DFT results

At the PBE level, CoPtCu (#156) (remark: not the ground state) shows a DOS within ~0.4 eV of EF of 1.042 states/eV per atom and a largest atomic spin magnetic moment of 1.898 μ_B.
According to PBE+D3(BJ), MoVS4 (#187) (biaxial ε∥ = +2%, (0001) plane) has a magnetic moment per atom of 0.13 μB per atom.
According to PBE+SOC, an atomically thin sheet of NiTa2S4 has a DOS within ~0.2 eV of EF of 0.528 states/eV per atom.
At the GFN1-xTB (tight binding) level, MoSSe (P-6m2) (remark: doubtful: it relaxed to a cell whose proportions differ from the given one's by over 8%) shows a me* of 0.80 m_e.
According to PBEsol, TaSi6C7 (#160) has a volume of 10.9 A^3/atom.
At the PET-MAD-S 1.6 (machine-learned potential) level, Ti4PdPt3Ge4 (#215) shows a Hill-averaged shear modulus GH of 62.15 GPa, an isotropic Young's modulus in the Voigt–Reuss–Hill (VRH) scheme of 163.0 GPa, a c11 of 202.6 GPa, a c12 of 114.2 GPa, a c44 of 78.08 GPa and a Poisson's ratio (Voigt–Reuss–Hill average) of 0.311.
At the PBEsol level, an atomically thin sheet of InSbTe3 (uniaxial Δa/a0 = +1%, with a the shortest lattice vector) (remark: doubtful) shows an ionisation energy of 4.82 eV.
According to MACE-MPA-0 (machine-learned potential), Al2PN (#115) has a bulk elastic modulus of 127 GPa.
According to PBEsol, CoNiGeSi (#25) (uniaxial strain ε = +1.6% along [001]) has a lattice constant a of 2.951 Å, a lattice constant b of 3.337 Å, a c of 4.830 Å, a volumetric mass density of 7.624 g/cm^3, a mean nearest-neighbour distance of 2.370 Å and a shortest Co–X distance (X in the first shell) of 2.361 Å.
According to PET-OMAD-S+D3(BJ) (machine-learned potential), ordered Sr0.75Ca0.25Se (#65) has a bulk elastic modulus of 50 GPa.
At the revPBE level, NiAg (Cmmm) shows a magnetic moment per atom of 0.13 μB per atom.
According to PBEsol, Ga3AlN3P (Cm) (-1% uniaxial strain along [001]) has a lattice constant a of 12.30 Å, a lattice constant b of 3.342 Å, a c of 5.690 Å, a volumetric mass density of 4.907 g/cm^3, a mean nearest-neighbour distance of 1.992 Å and a shortest Al–X distance (X in the first shell) of 1.939 Å.
According to PBE, Al3AsSb2 (#156) (biaxially strained by -3% in the (10-10) plane, cell otherwise fixed) has a calculated lowest direct bandgap of 0.451 eV.
At the PBEsol level, Sr3NbZr2O9 (#123) shows an E_form of -3.40 eV/atom.
According to SevenNet-l3i5 (machine-learned potential), TiNbSi4 (#22) (uniaxial strain ε = -1.6% along [100]) has a strain energy per atom of 2.270 meV/atom and a uniaxial stress (tension positive) of -3.176 GPa.
According to HSE06@PBE, ordered In0.5Ga0.5P (#156) has a calculated electronic band gap of 1.18 eV. In experiments on In0.5Ga0.5P (phase not stated), the band gap is 1.86 eV (lattice-matched to GaAs; varies with ordering).